Relaxed structures from a DFT study of MeOH adsorbed on Si(111), with one OH on each top Si atom

They can include metastable forms and reference structures, such as a clean host or a free molecule. Learned potentials proposed many of the starting structures, and made any amorphous part.

A slab (CH22O10Si54), relaxed in r2SCAN+rVV10 with the first 27 atoms held:
87
Lattice="11.531 0 0 -5.7655 9.9862 0 0 0 28" pbc="T T F"
H 1.922 1.11 5
H 5.765 1.11 5
H 9.609 1.11 5
H 0 4.439 5
H 3.844 4.439 5
H 7.687 4.439 5
H -1.922 7.768 5
H 1.922 7.768 5
H 5.765 7.768 5
Si 1.922 1.11 6.495
Si 5.766 1.11 6.495
Si 9.609 1.11 6.495
Si 0 4.438 6.495
Si 3.844 4.438 6.495
Si 7.687 4.438 6.495
Si -1.922 7.767 6.495
Si 1.922 7.767 6.495
Si 5.766 7.767 6.495
Si 0 0 7.28
Si 3.844 0 7.28
Si 7.687 0 7.28
Si -1.922 3.329 7.28
Si 1.922 3.329 7.28
Si 5.766 3.329 7.28
Si -3.844 6.657 7.28
Si 0 6.657 7.28
Si 3.844 6.657 7.28
Si 3.845 0.007 9.633
Si 7.694 0 9.619
Si 1.927 3.322 9.627
Si 5.761 3.332 9.634
Si 9.6 3.33 9.629
Si -3.845 6.66 9.634
Si -0.009 6.653 9.619
Si 3.853 6.659 9.631
Si -5.759 9.984 9.628
Si -0.003 2.22 10.394
Si 3.847 2.223 10.447
Si 7.678 2.213 10.41
Si -1.926 5.548 10.426
Si 1.919 5.548 10.379
Si 5.772 5.548 10.44
Si -3.836 8.878 10.428
Si 0.008 8.872 10.382
Si 3.848 8.88 10.412
Si -0.015 2.192 12.738
Si 1.894 5.527 12.718
Si 0.02 8.841 12.72
Si 3.842 2.197 12.821
Si 7.666 2.196 12.759
Si -1.926 5.536 12.787
Si 5.784 5.532 12.808
Si -3.824 8.856 12.787
Si 3.858 8.859 12.765
Si 9.592 1.091 13.53
Si -0.008 4.397 13.529
Si 3.815 4.45 13.509
Si 1.94 7.728 13.514
Si 5.768 1.038 13.555
Si 1.893 1.089 13.553
Si 7.714 4.398 13.58
Si -1.882 7.755 13.555
Si 5.778 7.757 13.567
O 5.761 0.802 15.201
O 1.804 1.005 15.221
O 9.594 1.033 15.202
O 0.015 4.26 15.196
O 7.867 4.346 15.227
O 3.71 4.505 15.207
O 1.973 7.551 15.18
O -1.767 7.731 15.217
O 5.748 7.707 15.231
H 3.394 5.356 15.539
H 1.516 1.819 15.648
H 9.523 1.898 15.622
H -1.467 8.562 15.604
H 5.718 1.62 15.739
H 7.099 3.982 15.715
H -0.244 5.055 15.675
H 2.065 8.374 15.673
H 5.982 8.532 15.669
H 4.916 3.735 16.078
O 5.679 3.238 16.464
C 5.635 3.356 17.888
H 5.719 4.402 18.192
H 6.481 2.8 18.288
H 4.71 2.932 18.284

A slab (CH22O10Si54), relaxed in r2SCAN+rVV10 with the first 27 atoms held:
87
Lattice="11.531 0 0 -5.7655 9.9862 0 0 0 28" pbc="T T F"
H 1.922 1.11 5
H 5.765 1.11 5
H 9.609 1.11 5
H 0 4.439 5
H 3.844 4.439 5
H 7.687 4.439 5
H -1.922 7.768 5
H 1.922 7.768 5
H 5.765 7.768 5
Si 1.922 1.11 6.495
Si 5.766 1.11 6.495
Si 9.609 1.11 6.495
Si 0 4.438 6.495
Si 3.844 4.438 6.495
Si 7.687 4.438 6.495
Si -1.922 7.767 6.495
Si 1.922 7.767 6.495
Si 5.766 7.767 6.495
Si 0 0 7.28
Si 3.844 0 7.28
Si 7.687 0 7.28
Si -1.922 3.329 7.28
Si 1.922 3.329 7.28
Si 5.766 3.329 7.28
Si -3.844 6.657 7.28
Si 0 6.657 7.28
Si 3.844 6.657 7.28
Si 3.839 0.004 9.622
Si 7.696 0.008 9.617
Si 1.924 3.338 9.627
Si 5.769 3.333 9.631
Si 9.599 3.339 9.634
Si 0.002 6.643 9.633
Si 3.841 6.647 9.636
Si -3.84 6.657 9.638
Si 5.766 9.98 9.618
Si -0.002 2.217 10.368
Si 3.845 2.223 10.404
Si 7.684 2.217 10.429
Si 5.77 5.549 10.432
Si -3.845 8.88 10.417
Si 0.007 8.876 10.357
Si 3.844 8.871 10.396
Si 1.92 5.545 10.458
Si -1.921 5.554 10.457
Si -0.006 2.192 12.699
Si 3.846 8.847 12.741
Si 0.032 8.856 12.685
Si 3.84 2.197 12.753
Si 7.689 2.198 12.789
Si -1.916 5.539 12.837
Si 1.917 5.513 12.834
Si 5.781 5.525 12.793
Si -3.853 8.869 12.774
Si 1.903 1.106 13.528
Si 5.753 1.058 13.512
Si 9.627 1.071 13.517
Si -1.89 7.806 13.503
Si 1.926 7.752 13.542
Si -0.009 4.359 13.579
Si 3.865 4.398 13.562
Si 7.693 4.404 13.602
Si 5.76 7.744 13.552
O 5.673 0.823 15.175
O 9.702 0.952 15.186
O 1.854 1.071 15.196
O -0.041 4.075 15.218
O 3.911 4.233 15.223
O 5.716 7.686 15.218
O 1.9 7.762 15.21
O -1.79 7.938 15.19
O 7.674 4.288 15.252
H -1.41 8.775 15.493
H 9.914 1.781 15.63
H 1.712 1.932 15.607
H 5.65 8.547 15.648
H 2 8.633 15.61
H 5.554 1.628 15.692
H 8.333 4.824 15.739
H 4.09 5.042 15.714
H -0.568 4.697 15.762
H -1.796 6.569 16.115
O -1.841 5.667 16.517
C -1.951 5.799 17.935
H -2.839 6.378 18.201
H -2.043 4.798 18.352
H -1.062 6.279 18.351

A slab (CH22O10Si54), relaxed in r2SCAN+rVV10 with the first 27 atoms held:
87
Lattice="11.531 0 0 -5.7655 9.9862 0 0 0 28" pbc="T T F"
H 1.922 1.11 5
H 5.765 1.11 5
H 9.609 1.11 5
H 0 4.439 5
H 3.844 4.439 5
H 7.687 4.439 5
H -1.922 7.768 5
H 1.922 7.768 5
H 5.765 7.768 5
Si 1.922 1.11 6.495
Si 5.766 1.11 6.495
Si 9.609 1.11 6.495
Si 0 4.438 6.495
Si 3.844 4.438 6.495
Si 7.687 4.438 6.495
Si -1.922 7.767 6.495
Si 1.922 7.767 6.495
Si 5.766 7.767 6.495
Si 0 0 7.28
Si 3.844 0 7.28
Si 7.687 0 7.28
Si -1.922 3.329 7.28
Si 1.922 3.329 7.28
Si 5.766 3.329 7.28
Si -3.844 6.657 7.28
Si 0 6.657 7.28
Si 3.844 6.657 7.28
Si 3.852 0.006 9.616
Si 11.527 0.004 9.622
Si -1.924 3.337 9.628
Si 1.923 3.333 9.631
Si 5.755 3.339 9.635
Si -0.001 6.645 9.636
Si 7.69 6.645 9.633
Si 3.847 6.656 9.638
Si 1.922 9.982 9.618
Si -0.002 2.223 10.403
Si 3.838 2.216 10.422
Si 7.682 2.217 10.379
Si 1.928 5.548 10.437
Si -3.836 8.876 10.361
Si 0.002 8.87 10.393
Si 3.843 8.879 10.412
Si -1.923 5.545 10.454
Si 5.767 5.554 10.457
Si 7.671 2.193 12.713
Si 0.008 8.844 12.736
Si -3.809 8.856 12.691
Si -0.013 2.197 12.752
Si 3.836 2.194 12.779
Si -1.925 5.514 12.829
Si 1.941 5.521 12.801
Si 5.773 5.539 12.837
Si 3.837 8.869 12.766
Si 1.9 1.06 13.512
Si 5.766 1.065 13.516
Si 9.583 1.102 13.529
Si -1.911 7.752 13.541
Si 5.797 7.807 13.501
Si 0.019 4.397 13.562
Si 3.855 4.395 13.601
Si 7.682 4.367 13.583
Si 1.923 7.744 13.55
O 1.812 0.842 15.176
O 5.794 0.926 15.185
O 9.531 1.054 15.197
O 7.671 4.107 15.224
O 0.059 4.227 15.223
O 3.863 4.251 15.25
O 1.891 7.696 15.217
O -1.92 7.761 15.209
O 5.89 7.944 15.189
H 6.274 8.78 15.488
H 9.333 1.903 15.612
H -1.732 8.619 15.607
H 1.889 8.56 15.645
H 1.659 1.648 15.682
H 5.839 1.768 15.652
H 4.498 4.817 15.736
H 0.2 5.041 15.719
H 7.127 4.715 15.766
H 5.879 6.578 16.116
O 5.83 5.677 16.519
C 5.689 5.813 17.933
H 4.789 6.38 18.18
H 5.605 4.811 18.352
H 6.563 6.307 18.365

A slab (CH22O10Si54), relaxed in r2SCAN+rVV10 with the first 27 atoms held:
87
Lattice="11.531 0 0 -5.7655 9.9862 0 0 0 28" pbc="T T F"
H 1.922 1.11 5
H 5.765 1.11 5
H 9.609 1.11 5
H 0 4.439 5
H 3.844 4.439 5
H 7.687 4.439 5
H -1.922 7.768 5
H 1.922 7.768 5
H 5.765 7.768 5
Si 1.922 1.11 6.495
Si 5.766 1.11 6.495
Si 9.609 1.11 6.495
Si 0 4.438 6.495
Si 3.844 4.438 6.495
Si 7.687 4.438 6.495
Si -1.922 7.767 6.495
Si 1.922 7.767 6.495
Si 5.766 7.767 6.495
Si 0 0 7.28
Si 3.844 0 7.28
Si 7.687 0 7.28
Si -1.922 3.329 7.28
Si 1.922 3.329 7.28
Si 5.766 3.329 7.28
Si -3.844 6.657 7.28
Si 0 6.657 7.28
Si 3.844 6.657 7.28
Si 3.843 0.008 9.634
Si 11.526 0 9.619
Si -1.912 3.33 9.629
Si 1.928 3.333 9.635
Si 5.761 3.323 9.627
Si -3.833 6.654 9.619
Si 0.002 6.66 9.634
Si 3.834 6.659 9.632
Si 1.916 9.984 9.627
Si 0.011 2.213 10.408
Si 3.843 2.223 10.448
Si 7.692 2.221 10.393
Si -1.916 5.548 10.425
Si 1.917 5.547 10.442
Si 5.771 5.548 10.378
Si -3.85 8.873 10.385
Si -0.006 8.878 10.428
Si 3.841 8.88 10.411
Si 7.704 2.192 12.737
Si 5.795 5.526 12.717
Si -3.862 8.842 12.724
Si 0.023 2.196 12.757
Si 3.848 2.197 12.822
Si -1.916 5.535 12.784
Si 1.905 5.532 12.811
Si -0.018 8.856 12.787
Si 3.83 8.859 12.764
Si 9.63 1.091 13.529
Si 3.876 4.45 13.51
Si 7.699 4.397 13.529
Si 5.749 7.727 13.514
Si 1.922 1.04 13.556
Si 5.799 1.088 13.553
Si -0.024 4.397 13.58
Si -1.958 7.754 13.555
Si 1.912 7.757 13.567
O 1.925 0.813 15.203
O 5.89 1.004 15.222
O 9.628 1.034 15.201
O -0.181 4.342 15.226
O 7.678 4.262 15.196
O 3.984 4.508 15.207
O 5.713 7.549 15.18
O -2.069 7.721 15.216
O 1.943 7.711 15.232
H 4.311 5.356 15.537
H 6.188 1.815 15.648
H 9.709 1.899 15.621
H -2.353 8.555 15.61
H 1.968 1.633 15.739
H 0.588 3.985 15.716
H 7.956 5.053 15.673
H 5.624 8.372 15.674
H 1.724 8.543 15.666
H 2.776 3.746 16.083
O 2.011 3.254 16.469
C 2.05 3.381 17.892
H 1.993 4.43 18.189
H 1.187 2.852 18.291
H 2.961 2.934 18.296

A slab (CH22O10Si54), relaxed in r2SCAN+rVV10 with the first 27 atoms held:
87
Lattice="11.531 0 0 -5.7655 9.9862 0 0 0 28" pbc="T T F"
H 1.922 1.11 5
H 5.765 1.11 5
H 9.609 1.11 5
H 0 4.439 5
H 3.844 4.439 5
H 7.687 4.439 5
H -1.922 7.768 5
H 1.922 7.768 5
H 5.765 7.768 5
Si 1.922 1.11 6.495
Si 5.766 1.11 6.495
Si 9.609 1.11 6.495
Si 0 4.438 6.495
Si 3.844 4.438 6.495
Si 7.687 4.438 6.495
Si -1.922 7.767 6.495
Si 1.922 7.767 6.495
Si 5.766 7.767 6.495
Si 0 0 7.28
Si 3.844 0 7.28
Si 7.687 0 7.28
Si -1.922 3.329 7.28
Si 1.922 3.329 7.28
Si 5.766 3.329 7.28
Si -3.844 6.657 7.28
Si 0 6.657 7.28
Si 3.844 6.657 7.28
Si -0.003 0.008 9.638
Si 3.848 0.007 9.631
Si -1.914 3.335 9.619
Si 1.922 3.321 9.627
Si 5.75 3.337 9.627
Si -0.012 6.66 9.63
Si 3.858 6.664 9.635
Si 7.684 6.656 9.631
Si 1.929 9.964 9.618
Si 7.685 2.209 10.321
Si -0.002 2.229 10.434
Si 3.84 2.22 10.443
Si -1.932 5.545 10.43
Si 1.925 5.549 10.368
Si -3.84 8.88 10.4
Si 0.002 8.879 10.42
Si 5.772 5.548 10.45
Si 3.85 8.876 10.451
Si 7.682 2.163 12.63
Si 1.93 5.518 12.699
Si -3.824 8.855 12.745
Si -0.01 2.218 12.799
Si 3.839 2.189 12.813
Si -1.936 5.527 12.792
Si 5.782 5.515 12.825
Si 0.01 8.859 12.778
Si 3.856 8.852 12.826
Si 5.8 1.096 13.535
Si 9.574 1.111 13.533
Si 7.699 4.314 13.52
Si 3.827 4.419 13.55
Si 0.015 4.455 13.548
Si 1.918 7.703 13.532
Si 1.898 1.067 13.556
Si 5.809 7.749 13.566
Si -1.904 7.756 13.559
O 1.814 0.9 15.217
O 5.953 1.107 15.194
O 9.444 1.171 15.196
O 7.719 3.921 15.15
O 3.741 4.389 15.221
O 0.085 4.552 15.226
O 1.856 7.453 15.195
O 5.907 7.742 15.242
O -1.792 7.825 15.208
H 9.008 1.977 15.502
H 0.586 5.326 15.514
H 6.214 1.965 15.55
H 3.669 5.259 15.628
H 6.129 8.608 15.607
H 1.799 1.725 15.713
H -2.245 7.125 15.708
H 1.653 8.241 15.713
H 7.987 4.628 15.769
O -2.814 5.819 16.812
H -1.996 5.466 17.177
H 7.001 6.745 17.361
C -3.617 6.411 17.849
H -3.104 7.267 18.289
H 7.674 5.676 18.619
